First-principles data

Q: What does MACE-MPA-0 (machine-learned potential) give for BaSiP₂O₈ [C2/m]?
A: The bulk modulus is 80 GPa.

Task: estimate the PET-OMAD-S (machine-learned potential) result for CaAg3Ga2 [Cmmm].
Answer: bulk modulus 75 GPa

Q: What does GGA-PBEsol give for AuBa₄LiC₂O₁₀ [I4̄2m]?
A: The bulk modulus is 74 GPa.

Q: What does GGA-PBEsol give for Ag₃CuMg₄Sb₄ [P4̄3m]?
A: The bulk modulus is 69 GPa.

Task: estimate the EAM (force field) result for Co₄MoTi₅ [P4/mmm].
Answer: bulk modulus 134 GPa

Task: estimate the GGA-PBEsol result for Cu₂CaSiS₄ [I4̄2m].
Answer: bulk modulus 69 GPa

Q: What does GGA-PBEsol give for Cu₂RhMg₃ [P4/mmm]?
A: The bulk modulus is 89 GPa.

Q: What does GGA-PBEsol give for Ba2Mg2AlGa5 [C222] (remark: doubtful: it relaxed to a cell whose proportions differ from the given one's by over 8%)?
A: The bulk modulus is 49 GPa.

Q: What does PET-OMAD-S (machine-learned potential) give for BaMg4O5 [C2/m]?
A: The bulk modulus is 98 GPa.

Q: What does PET-OMat-S (machine-learned potential) give for Hf2AlC [R-3m]?
A: The bulk modulus is 132 GPa.

Task: estimate the PET-MAD-S 1.6 (machine-learned potential) result for Ga₃Ru₂La [P6/mmm].
Answer: bulk modulus 115 GPa

Q: What does GGA-PBEsol give for MgAs₄O₈ [P1̄]?
A: The bulk modulus is 29 GPa.

Q: What does HISS give for Ni₂TiZrGe₄ [P4mm]?
A: The bulk modulus is 139 GPa.

Q: What does GGA-PBEsol give for La2SbTe [P4/mmm]?
A: The bulk modulus is 61 GPa.

Q: What does GGA-PBEsol give for Ga₂InAgBa [Imm2]?
A: The bulk modulus is 54 GPa.

Q: What does PET-OMat-S (machine-learned potential) give for Au₈CrZr [P4/m]?
A: The bulk modulus is 116 GPa.

Q: What does PET-OMAD-S (machine-learned potential) give for AlNbW₂ [P4₂/mmc]?
A: The bulk modulus is 210 GPa.

Q: What does GGA-PBEsol give for TiPtZn [P4/nmm]?
A: The bulk modulus is 149 GPa.

Task: estimate the GGA-PBEsol result for Ba2Ag5BiSe3S3 [Cm].
Answer: bulk modulus 56 GPa

Q: What does MACE-MPA-0 (machine-learned potential) give for InY₃S₆ [R3]?
A: The bulk modulus is 67 GPa.

Q: What does optB88-vdW give for AuLa₂CaBa [P4/mmm]?
A: The bulk modulus is 40 GPa.

Q: What does GGA-PBEsol give for TaNiCo3Cu [R3m]?
A: The bulk modulus is 235 GPa.

Q: What does GGA-PBEsol give for VWMo2Si8 [Pmmm]?
A: The bulk modulus is 213 GPa.

Task: estimate the GGA-PBEsol result for AlInNa₂S₄ [I4̄].
Answer: bulk modulus 32 GPa